Calculated properties

Calculations on YInTe2 (R-3m) with r2SCANh yield a calculated band gap Eg of 0.62 eV. With HSE06, we obtain for Cs3Al2H3F6 (P63/mmc) a calculated band gap Eg of 6.25 eV. Calculations on HoIrSn (P-62m) with r2SCAN (remark: 4f levels left out) yield a calculated band gap Eg of 0.00 eV. Calculations on aluminum chromate (Al2Cr3O12) (R-3) with HSE06 yield a calculated band gap Eg of 3.70 eV. With HSE06, we obtain for K4NaInS4 (I222) a calculated band gap Eg of 3.54 eV. Calculations on BaCu2O4 (Fmmm) with r2SCAN+U yield a calculated band gap Eg of 1.22 eV. Calculations on Sc8In23MoS47Cl (P1) with HSE06 yield a calculated band gap Eg of 0.00 eV. Calculations on Zr3Si3TeSe2 (Pmmn) with r2SCAN+rVV10 yield a calculated band gap Eg of 0.00 eV.